First-principles data

Task: estimate the r2SCAN meta-GGA result for Ga3AsS3 (Cm).
Answer: position of the strongest infrared absorption band 262 cm⁻¹, integrated intensity of the strongest infrared absorption band 435 km/mol, total infrared absorption intensity 2132 km/mol and highest polar LO phonon frequency 419 cm⁻¹

Q: What does r2SCAN meta-GGA give for Na2CS3 (C2/c)?
A: The position of the strongest infrared absorption band is 897 cm⁻¹, the integrated intensity of the strongest infrared absorption band is 730 km/mol, the total infrared absorption intensity is 1864 km/mol and the highest polar LO phonon frequency is 936 cm⁻¹.

Task: estimate the r2SCAN meta-GGA result for BaZr3O4F6 (Fm-3m).
Answer: position of the strongest infrared absorption band 362 cm⁻¹, integrated intensity of the strongest infrared absorption band 4793 km/mol, total infrared absorption intensity 8877 km/mol and highest polar LO phonon frequency 659 cm⁻¹

Q: What does r2SCAN+rVV10 and r2SCAN give for Cs2MoS4 (Pnma)?
A: The position of the strongest infrared absorption band is 484 cm⁻¹, the integrated intensity of the strongest infrared absorption band is 398 km/mol, the total infrared absorption intensity is 1281 km/mol and the highest polar LO phonon frequency is 509 cm⁻¹.

Task: estimate the r2SCAN+rVV10 and r2SCAN result for C12H8AgF6N6P (P-1).
Answer: position of the strongest infrared absorption band 583 cm⁻¹, integrated intensity of the strongest infrared absorption band 1069 km/mol, total infrared absorption intensity 8055 km/mol and highest polar LO phonon frequency 3228 cm⁻¹

Q: What does r2SCAN+rVV10 and r2SCAN give for wurtzite MgTe?
A: The position of the strongest infrared absorption band is 243 cm⁻¹, the integrated intensity of the strongest infrared absorption band is 339 km/mol, the total infrared absorption intensity is 524 km/mol and the highest polar LO phonon frequency is 291 cm⁻¹.
In experiments on MgTe (phase not stated), the zone-centre LO phonon is 292 cm⁻¹ (300 K, Raman spectroscopy).

Task: estimate the r2SCAN meta-GGA result for YSb3O9 (Cmcm).
Answer: position of the strongest infrared absorption band 615 cm⁻¹, integrated intensity of the strongest infrared absorption band 1483 km/mol, total infrared absorption intensity 10096 km/mol and highest polar LO phonon frequency 922 cm⁻¹

Task: estimate the r2SCAN+U and HSE06 result for Na3MnF6 (P21/c).
Answer: position of the strongest infrared absorption band 539 cm⁻¹, integrated intensity of the strongest infrared absorption band 381 km/mol, total infrared absorption intensity 1977 km/mol and highest polar LO phonon frequency 640 cm⁻¹

Q: What does r2SCAN meta-GGA give for PrInO3 (Pnma)?
A: The position of the strongest infrared absorption band is 378 cm⁻¹, the integrated intensity of the strongest infrared absorption band is 663 km/mol, the total infrared absorption intensity is 3957 km/mol and the highest polar LO phonon frequency is 618 cm⁻¹.

Task: estimate the r2SCAN+U and HSE06 result for Bi2InCrO6 (P2_1/c).
Answer: position of the strongest infrared absorption band 390 cm⁻¹, integrated intensity of the strongest infrared absorption band 1651 km/mol, total infrared absorption intensity 10367 km/mol and highest polar LO phonon frequency 621 cm⁻¹

Q: What does r2SCAN+rVV10 and r2SCAN give for BaAg2SiSe3S (P1)?
A: The position of the strongest infrared absorption band is 496 cm⁻¹, the integrated intensity of the strongest infrared absorption band is 516 km/mol, the total infrared absorption intensity is 1870 km/mol and the highest polar LO phonon frequency is 517 cm⁻¹.

Task: estimate the r2SCAN meta-GGA result for KBH4 (P42/nmc).
Answer: position of the strongest infrared absorption band 2361 cm⁻¹, integrated intensity of the strongest infrared absorption band 1035 km/mol, total infrared absorption intensity 2036 km/mol and highest polar LO phonon frequency 2410 cm⁻¹

Task: estimate the r2SCAN+rVV10 and r2SCAN result for Ag3VSe3S (R3m).
Answer: position of the strongest infrared absorption band 396 cm⁻¹, integrated intensity of the strongest infrared absorption band 195 km/mol, total infrared absorption intensity 404 km/mol and highest polar LO phonon frequency 405 cm⁻¹

Task: estimate the r2SCAN+U and HSE06 result for ludwigite Ni5SnO4(BO3)2.
Answer: position of the strongest infrared absorption band 1257 cm⁻¹, integrated intensity of the strongest infrared absorption band 1691 km/mol, total infrared absorption intensity 12375 km/mol and highest polar LO phonon frequency 1359 cm⁻¹

Q: What does r2SCAN+rVV10 and r2SCAN give for BaSr4S5 (Immm)?
A: The position of the strongest infrared absorption band is 169 cm⁻¹, the integrated intensity of the strongest infrared absorption band is 997 km/mol, the total infrared absorption intensity is 3525 km/mol and the highest polar LO phonon frequency is 289 cm⁻¹.

Q: What does r2SCAN+U and HSE06 give for Fe2P2O7 (P-1)?
A: The position of the strongest infrared absorption band is 1073 cm⁻¹, the integrated intensity of the strongest infrared absorption band is 2196 km/mol, the total infrared absorption intensity is 8870 km/mol and the highest polar LO phonon frequency is 1220 cm⁻¹.

Task: estimate the r2SCAN meta-GGA result for Ho2O2S (P-3m1).
Answer: position of the strongest infrared absorption band 383 cm⁻¹, integrated intensity of the strongest infrared absorption band 1714 km/mol, total infrared absorption intensity 3521 km/mol and highest polar LO phonon frequency 563 cm⁻¹

Q: What does r2SCAN meta-GGA give for HgGa4P4Se (R3m)?
A: The position of the strongest infrared absorption band is 347 cm⁻¹, the integrated intensity of the strongest infrared absorption band is 970 km/mol, the total infrared absorption intensity is 3022 km/mol and the highest polar LO phonon frequency is 386 cm⁻¹.

Task: estimate the r2SCAN+rVV10 and r2SCAN result for K2LaCl5 (Pnma).
Answer: position of the strongest infrared absorption band 205 cm⁻¹, integrated intensity of the strongest infrared absorption band 201 km/mol, total infrared absorption intensity 1219 km/mol and highest polar LO phonon frequency 260 cm⁻¹

Q: What does r2SCAN+U and HSE06 give for GeVMoO6 (Pc)?
A: The position of the strongest infrared absorption band is 416 cm⁻¹, the integrated intensity of the strongest infrared absorption band is 2972 km/mol, the total infrared absorption intensity is 12733 km/mol and the highest polar LO phonon frequency is 791 cm⁻¹.

Task: estimate the r2SCAN meta-GGA result for KAuO2 (Pmmm).
Answer: position of the strongest infrared absorption band 538 cm⁻¹, integrated intensity of the strongest infrared absorption band 1274 km/mol, total infrared absorption intensity 1704 km/mol and highest polar LO phonon frequency 676 cm⁻¹

Q: What does r2SCAN+rVV10 and r2SCAN give for ZnGa2Te3S (P1)?
A: The position of the strongest infrared absorption band is 317 cm⁻¹, the integrated intensity of the strongest infrared absorption band is 456 km/mol, the total infrared absorption intensity is 1591 km/mol and the highest polar LO phonon frequency is 340 cm⁻¹.

Task: estimate the r2SCAN meta-GGA result for Bi3TaO7 (P-1).
Answer: position of the strongest infrared absorption band 135 cm⁻¹, integrated intensity of the strongest infrared absorption band 1351 km/mol, total infrared absorption intensity 16363 km/mol and highest polar LO phonon frequency 704 cm⁻¹

Q: What does r2SCAN meta-GGA give for KSn4(PO4)3 (R3c)?
A: The position of the strongest infrared absorption band is 988 cm⁻¹, the integrated intensity of the strongest infrared absorption band is 3854 km/mol, the total infrared absorption intensity is 17085 km/mol and the highest polar LO phonon frequency is 1114 cm⁻¹.

Q: What does r2SCAN meta-GGA give for Na3OsH7 (P42/mnm)?
A: The position of the strongest infrared absorption band is 1515 cm⁻¹, the integrated intensity of the strongest infrared absorption band is 2838 km/mol, the total infrared absorption intensity is 6750 km/mol and the highest polar LO phonon frequency is 2187 cm⁻¹.

Q: What does r2SCAN meta-GGA give for SbO2 (Pna21)?
A: The position of the strongest infrared absorption band is 338 cm⁻¹, the integrated intensity of the strongest infrared absorption band is 424 km/mol, the total infrared absorption intensity is 2920 km/mol and the highest polar LO phonon frequency is 814 cm⁻¹.

Q: What does r2SCAN and PBEsol+U give for Cu3Mo2O9 (P-1)?
A: The position of the strongest infrared absorption band is 894 cm⁻¹, the integrated intensity of the strongest infrared absorption band is 1695 km/mol, the total infrared absorption intensity is 9743 km/mol and the highest polar LO phonon frequency is 984 cm⁻¹.

Task: estimate the r2SCAN+U and HSE06 result for Ca2Mn3O8 (C2/m).
Answer: position of the strongest infrared absorption band 407 cm⁻¹, integrated intensity of the strongest infrared absorption band 2193 km/mol, total infrared absorption intensity 11818 km/mol and highest polar LO phonon frequency 740 cm⁻¹

Q: What does r2SCAN meta-GGA give for CaAlF5 (P2_1/c)?
A: The position of the strongest infrared absorption band is 649 cm⁻¹, the integrated intensity of the strongest infrared absorption band is 454 km/mol, the total infrared absorption intensity is 2281 km/mol and the highest polar LO phonon frequency is 766 cm⁻¹.

Task: estimate the r2SCAN meta-GGA result for CsSb(PO4)2 (P-3).
Answer: position of the strongest infrared absorption band 963 cm⁻¹, integrated intensity of the strongest infrared absorption band 4319 km/mol, total infrared absorption intensity 8307 km/mol and highest polar LO phonon frequency 1281 cm⁻¹

Task: estimate the r2SCAN meta-GGA result for AgZn2F5 (Cmcm).
Answer: position of the strongest infrared absorption band 249 cm⁻¹, integrated intensity of the strongest infrared absorption band 295 km/mol, total infrared absorption intensity 1664 km/mol and highest polar LO phonon frequency 487 cm⁻¹

Task: estimate the r2SCAN+rVV10 and r2SCAN result for Cs2GeCl6 (Fm-3m).
Answer: position of the strongest infrared absorption band 294 cm⁻¹, integrated intensity of the strongest infrared absorption band 722 km/mol, total infrared absorption intensity 1086 km/mol and highest polar LO phonon frequency 323 cm⁻¹